TiV5W6 in Immm, (001) surface, 19.5 Å film by r2SCAN -> electron work function 4.92 eV
Mg1 O2 Zn1 in #33, (100) surface plane, slab thickness = 5.7 Å by BEEF-vdW (remark: doubtful: it includes the strain energy of another functional's geometry) -> E_surf 1.17 J m⁻²
Cd5 Se7 Zn2 in #8, As_Se center (site 1 of 7), substituted fraction x = 1/21 by PBEsol -> substitution energy E_sub 1.93 eV
SnGe9Si2 in Cm, Ga substituting for Ge (site 4 of 9), 1 in 27 by AM05 (remark: doubtful: it includes the strain energy of another functional's geometry) -> substitution energy E_sub 0.14 eV
KGeO6I in P312 by DD-RSH-CAM+SOC -> theoretical max. energy gap near EF 7.454 eV, theoretical E_LUMO − E_HOMO 7.454 eV
La1 Se1 Sn1 in #139, neutral Sn_Se center, simulation box of 30 atoms by MVS -> electronic DOS in a window of about ±0.4 eV centered on the Fermi energy 0.271 states/eV per atom
Ga5Ge in Cmmm, (010) surface, 17.9 Å film by HISS -> theoretical band gap 0.00 eV
Mo2 Nb1 O10 V1 in #99, neutral Hᵢ center, simulation box of 28 atoms by HSE06 -> electronic DOS in a window of about ±0.4 eV centered on the Fermi energy 0.043 states/eV per atom, electron spin polarization in an energy window around EF -47.69 %, cell spin magnetic moment 1 Bohr magnetons, highest spin moment of any atom 0.748 Bohr magnetons
ZrNi2Si2 in I4/mmm by HSE12s -> electronic DOS in a window of about ±0.4 eV centered on the Fermi energy 0.375 states/eV per atom
Sc4 Zr1 in #12 by r2SCAN -> a 10.30 angstrom, unit-cell parameter b 4.592 angstrom, unit-cell edge length c 7.286 angstrom
Co1 Pt1 in #164, (101̄0) surface plane, slab thickness = 9.2 Å by HSE06 (remark: doubtful: the cells may differ in a second way, such as a distortion that only some of them made, so their differences needn't come from the stated change) -> electronic DOS in a window of about ±0.2 eV centered on the Fermi energy 0.368 states/eV per atom, electron spin polarization in an energy window around EF -23.47 %, highest spin moment of any atom 2.262 Bohr magnetons
TaAl in I41/amd by optB86b-vdW -> electronic DOS in a window of about ±0.2 eV centered on the Fermi energy 0.584 states/eV per atom, average Fermi velocity 4.847 10⁵ m/s
As1 Cu1 Mg1 in #156 by HSE03 -> electronic DOS in a window of about ±0.2 eV centered on the Fermi energy 0.089 states/eV per atom
Ag4 Ca3 Mg7 in #12 by HISS -> electronic DOS in a window of about ±0.4 eV centered on the Fermi energy 0.436 states/eV per atom
In1 Sb1 Se1 Te2 in #166, sheet, 2 layers thick by HSEsol -> theoretical band gap 0.84 eV
Al1 Mn1 Si1 in #129, (100) surface plane, slab thickness = 9.5 Å by r2SCAN -> electronic DOS in a window of about ±0.2 eV centered on the Fermi energy 0.477 states/eV per atom, electron spin polarization in an energy window around EF -15.10 %, highest spin moment of any atom 3.114 Bohr magnetons